Computed values

compound	symmetry	system	method	mean distance to the nearest neighbour [Å]	distance between the film's outermost nuclei [Å]	shortest distance between two atoms [Å]
Ga3 Ge2 La3 Pd1 (10-10)	P-62m	12.5 Å film	DFT (r2SCAN)	2.759	11.35	2.589
N2 Nb1 Y1 (100)	Pnma	14.0 Å film	DFT (r2SCAN)	2.100	12.92	1.805